DFT results

Within MS0, La2PTe (P4/mmm, No. 123) (on the lattice of La2AsTe) is found to have a theoretical band gap of 0.00 eV. CsLiMnTe2 (I-4m2, No. 119) (+1.6% biaxial strain in the (001) plane, other dimensions held) was studied in GW (G0W0 from r2SCAN) (remark: not the ground state), where its theoretical band gap equals 2.91 eV.